{"compound": "Zn4InGaO7", "space_group": "P63/mmc", "method": "GW (G0W0@r²SCAN)", "calculated smallest direct band-gap energy Eg,dir [eV]": 3.38, "calculated band gap including spin-orbit coupling [eV]": 3.37, "calculated SOC-corrected minimum direct gap [eV]": 3.37, "experimental value": "Zn4InGaO7 (amorphous): optical gap 2.85 eV (298 K, nominal target composition, film Zn content differs, Tauc plot)"}
{"compound": "Cu2HgSnTe2Se2", "space_group": "C2", "method": "GW (G0W0@HSE06)", "calculated smallest direct band-gap energy Eg,dir [eV]": 0.45}